Computed values

According to rev-vdW-DF2, MoO2I2 on CH3-precovered Mo(321) (7.2 CH3/nm²) (1.11 nm² cell) (remark: the layer rearranges into a higher form than its reference, and a lower one may exist; the search may have missed a lower arrangement of the layer) has a q_ads (Bader) of -2.02 e, a work function shift upon adsorption of 0.89 eV and a highest-frequency harmonic mode of the adsorbate of 499 cm-1.